First-principles data

crystal & space group & system & method & remark & result \\
\hline
ordered Cd0.75Zn0.25S0.75Se0.25 & Amm2, #38 & - & MACE-MPA-0+D3(BJ) (machine-learned potential) & - & shear modulus (Hill average) 15.49 GPa; Young's modulus (Hill average) 42.59 GPa; Poisson's ratio (Hill average) 0.375; longitudinal speed of sound in a polycrystal 3.975 km/s; transverse speed of sound in a polycrystal 1.780 km/s; elastic Debye temperature 205.7 K \\
Co5Ge & P-3m1, #164 & - & MACE-MPA-0 (machine-learned potential) & doubtful: the cell is unstable against strain in DFT & shear modulus (Hill average) 43.71 GPa; Young's modulus (Hill average) 122.6 GPa; elastic constant C11 344.1 GPa; elastic constant C12 173.9 GPa; elastic constant C13 123.4 GPa; elastic constant C33 360.3 GPa \\
CdZn4SSe4 & I-4m2 & - & Stillinger-Weber (force field) & - & shear modulus (Hill average) 30.76 GPa; Young's modulus (Hill average) 80.07 GPa; elastic constant C11 109.7 GPa; elastic constant C12 40.27 GPa; elastic constant C13 51.05 GPa; elastic constant C33 100.7 GPa \\
WRu5 & P-62m & - & MACE-MPA-0 (machine-learned potential) & - & shear modulus (Hill average) 174.7 GPa; Young's modulus (Hill average) 452.1 GPa; elastic constant C11 613.0 GPa; elastic constant C12 241.6 GPa; elastic constant C13 231.0 GPa; elastic constant C33 662.5 GPa \\
MgCd3Hg2Te6 & C2, #5 & - & PET-OMat-S (machine-learned potential) & - & shear modulus (Hill average) 12.70 GPa; Young's modulus (Hill average) 33.85 GPa; Poisson's ratio (Hill average) 0.333; longitudinal speed of sound in a polycrystal 2.946 km/s; transverse speed of sound in a polycrystal 1.475 km/s; elastic Debye temperature 148.8 K \\
Y2Zn2Cd & P4/mbm & - & PET-OMAD-S (machine-learned potential) & - & shear modulus (Hill average) 28.42 GPa; Young's modulus (Hill average) 74.35 GPa; elastic constant C11 97.83 GPa; elastic constant C12 34.46 GPa; elastic constant C13 58.49 GPa; elastic constant C33 84.84 GPa \\
Ag2UF6 & P-62m, #189 & - & GGA-PBEsol & - & shear modulus (Hill average) 10.26 GPa; Young's modulus (Hill average) 29.43 GPa; largest spin moment on one atom 1.662 μB; Poisson's ratio (Hill average) 0.435; longitudinal speed of sound in a polycrystal 3.400 km/s; transverse speed of sound in a polycrystal 1.157 km/s \\
La3Au3AsP2H3 & R3, #146 & - & GGA-PBEsol & - & shear modulus (Hill average) 51.32 GPa; Young's modulus (Hill average) 130.0 GPa; elastic constant C11 197.6 GPa; elastic constant C12 72.06 GPa; elastic constant C13 55.87 GPa \\
CoNiAl2 & P21/m & - & PET-OMat-S (machine-learned potential) & - & shear modulus (Hill average) 65.67 GPa; Young's modulus (Hill average) 170.9 GPa; Poisson's ratio (Hill average) 0.301; longitudinal speed of sound in a polycrystal 6.340 km/s; transverse speed of sound in a polycrystal 3.380 km/s; elastic Debye temperature 485.8 K \\
Pt4NiAl2Ru3 & Amm2, #38 & - & MACE-MPA-0 (machine-learned potential) & - & shear modulus (Hill average) 94.91 GPa; Young's modulus (Hill average) 250.3 GPa; Poisson's ratio (Hill average) 0.319; longitudinal speed of sound in a polycrystal 5.049 km/s; transverse speed of sound in a polycrystal 2.604 km/s; elastic Debye temperature 358.6 K \\
CaTiCl6 & R-3, #148 & - & SevenNet-l3i5 (machine-learned potential) & - & shear modulus (Hill average) 10.72 GPa; Young's modulus (Hill average) 25.08 GPa; elastic constant C11 24.82 GPa; elastic constant C12 -0.46 GPa; elastic constant C13 9.69 GPa; elastic constant C33 33.01 GPa \\
InHOSe & P21/m, #11 & - & r²SCAN & - & shear modulus (Hill average) 14.53 GPa; Young's modulus (Hill average) 39.01 GPa; Poisson's ratio (Hill average) 0.343; longitudinal speed of sound in a polycrystal 3.446 km/s; transverse speed of sound in a polycrystal 1.686 km/s \\
SrPbTe2 & P4/mmm & on the lattice of CaPbTe2 & SG4 & - & shear modulus (Hill average) 23.62 GPa; Young's modulus (Hill average) 61.82 GPa; elastic constant C11 89.99 GPa; elastic constant C12 63.02 GPa; elastic constant C13 10.78 GPa \\
BeZnGe2N4 & Ama2, #40 & - & PET-OMAD-S (machine-learned potential) & - & shear modulus (Hill average) 112.0 GPa; Young's modulus (Hill average) 278.7 GPa; highest zone-centre vibration of the computed cell 752.4 cm⁻¹; energy relative to the I-4 order 62.00 meV/atom; Poisson's ratio (Hill average) 0.244; longitudinal speed of sound in a polycrystal 7.710 km/s \\
Nb4Ni3 & P6/mmm, #191 & - & PET-OMat-S (machine-learned potential) & - & shear modulus (Hill average) 87.50 GPa; Young's modulus (Hill average) 226.3 GPa; elastic constant C11 312.4 GPa; elastic constant C12 140.1 GPa; elastic constant C13 93.77 GPa; elastic constant C33 360.4 GPa \\
Ba8LaYS10 & P4 & - & MACE-MPA-0 (machine-learned potential) & - & shear modulus (Hill average) 24.54 GPa; Young's modulus (Hill average) 61.36 GPa; elastic constant C11 86.19 GPa; elastic constant C12 24.12 GPa; elastic constant C13 17.69 GPa; elastic constant C33 77.78 GPa \\
BaLuCuTe3 & Cmcm, #63 & - & PET-OMAD-S (machine-learned potential) & - & shear modulus (Hill average) 17.69 GPa; Young's modulus (Hill average) 45.72 GPa; Poisson's ratio (Hill average) 0.292; longitudinal speed of sound in a polycrystal 2.907 km/s; transverse speed of sound in a polycrystal 1.576 km/s; elastic Debye temperature 169.5 K \\
K2NaBi & P63/mmc, #194 & - & GGA-PBEsol & - & shear modulus (Hill average) 8.84 GPa; Young's modulus (Hill average) 21.80 GPa; elastic constant C11 28.50 GPa; elastic constant C12 8.96 GPa; elastic constant C13 5.81 GPa; elastic constant C33 25.05 GPa \\
A15 Ti3Ir & Pm-3n, #223 & - & SevenNet-0 (machine-learned potential) & doubtful: the cell is unstable against strain in DFT & shear modulus (Hill average) 30.56 GPa; Young's modulus (Hill average) 86.64 GPa; elastic constant C11 216.8 GPa; elastic constant C12 154.5 GPa; elastic constant C44 30.19 GPa; Poisson's ratio (Hill average) 0.418 \\
Ti5Ni6Cu & Immm, #71 & - & MACE-MPA-0 (machine-learned potential) & - & shear modulus (Hill average) 29.11 GPa; Young's modulus (Hill average) 81.69 GPa; Poisson's ratio (Hill average) 0.403; longitudinal speed of sound in a polycrystal 5.128 km/s; transverse speed of sound in a polycrystal 2.067 km/s; elastic Debye temperature 294.1 K \\
In6C3N2 & R-3m, #166 & - & MACE-MPA-0 (machine-learned potential) & - & shear modulus (Hill average) 36.21 GPa; Young's modulus (Hill average) 95.93 GPa; elastic constant C11 162.5 GPa; elastic constant C12 74.61 GPa; elastic constant C13 56.70 GPa; elastic constant C33 129.5 GPa \\
InGaAlAs3 & P3m1, #156 & - & GGA-PBEsol & - & shear modulus (Hill average) 34.37 GPa; Young's modulus (Hill average) 87.52 GPa; elastic constant C11 115.8 GPa; elastic constant C12 41.52 GPa; elastic constant C13 34.26 GPa; elastic constant C33 127.3 GPa \\
C5H8BrIN2OS & P-1 & - & SevenNet-l3i5+D3(BJ) (machine-learned potential) & - & shear modulus (Hill average) 5.03 GPa; Young's modulus (Hill average) 13.31 GPa; Poisson's ratio (Hill average) 0.324 \\
C10Br8N2 & P21/c, #14 & - & rVV10 & - & shear modulus (Hill average) 4.58 GPa; Young's modulus (Hill average) 12.30 GPa; Poisson's ratio (Hill average) 0.343 \\